Calculated properties

At the HSE06 level, near-interface B_C in SiO$_{2}$/4H-SiC (polar faces) (1.3 Å into the 4H-SiC from interface 1, the Si face, (0001), of 4H-SiC against SiO2, at a site bonded to 4 Si) (remark: one site in one model; one charge is only metastable; includes a wider rearrangement of the stack; this method missed its lab check) shows an E$_{t}$ − E$_{v}$ (+1/0), 4H-SiC of -0.84 eV, a depth of the +1/0 charge transition level below the conduction band edge of 4H-SiC of 3.98 eV, a +1/0 CTL referenced to the VBM of amorphous SiO$_{2}$ of 1.32 eV and an E$_{c}$ − E(+1/0), amorphous SiO$_{2}$ of 6.15 eV.